| formula | space group | functional | remark | harmonic mean of the directional hole effective masses [mₑ] |
|---|---|---|---|---|
| Li2MnO2F | Cc | PBEsol | doubtful: the gap is so narrow that the bands may be inverted | 1.614 |